Within r2SCAN meta-GGA, the (112) surface of Sr2InPaO6 (P21/c) is found to have a surface energy γ of 1.2 J m⁻².
The (110) surface of Li11CuMo6O24 (P1) was studied in r2SCAN meta-GGA, where its surface energy γ equals 0.4 J m⁻².
Within r2SCAN+rVV10, a Si2(CN2)N2(011) slab (Aea2) (remark: may be polar) is found to have a surface energy γ of 1.9 J m⁻².
a Ti2Au(105) slab (I4/mmm) was studied in r2SCAN meta-GGA, where its surface energy γ equals 1.9 J m⁻².